Computed values

Compound	System	Method	Remark	⁷¹Ga C_Q [MHz]	Electric-field-gradient (EFG) asymmetry η
amorphous oxide of Ga and Zn in the atomic ratio 2:1	Ga atom (neighbours O at 1.84, 1.88 and 1.94 Å; H at 1.60 Å; nearest metal Ga at 2.86 Å; 1.6 Å from the defect) at an O vacancy holding two H (charge 0; as two H on metals; the missing O was bonded to 2 Ga and 1 Zn; nearest metals Ga at 2.0 Å, Zn at 2.0 Å, Ga at 2.3 Å, Ga at 3.2 Å and Ga at 3.2 Å)	DFT-r2SCAN	such values missed their lab check; a learned potential made the glass	-16.8	0.56